DFT results

We ran r2SCAN+rVV10 on one Ar atom in a-SiO$_2$ (bottleneck of one cell, ring = 9 Si + 9 O, d(bottleneck center–nearest atom) = 2.18 Å in the unperturbed host, guest–host d$_{min}$ = 2.61 Å for Ar···O) (remark: a learned potential made the glass) and found that its length of the jump through the saddle point is 6.1 angstrom, its largest net atomic displacement in the glass network on barrier crossing is 0.4 angstrom, its single-hop migration barrier from the shallower site (coarser settings) is 1.16 eV and its single-hop migration barrier from the deeper site (coarser settings) is 1.46 eV.